DFT results

Within r2SCAN+rVV10, the band of the O-H stretch of OH bonded to Hf (the higher in wavenumber of 2 such; one mode per cell) at the reacting site after the step O-H* + O-Hf(OH)3* → (O)2Hf(OH)2* + H2O (earlier: HfCl4 binds at O-H and loses Cl as HCl, then H2O replaces the grafted group's Cl with OH, releasing HCl (three times)) on OH-terminated amorphous SiO2 (4.1 OH nm⁻²) (in-plane cell area of 1.5 nm²) (remark: one small patch, and a learned potential made the glass; the product may have lower forms) is found to have a d_avg of the bonds involved in the stretching mode of 0.955 Å and a Cartesian force constant of the bonded pair projected onto the bond axis of 53.2 eV/Å².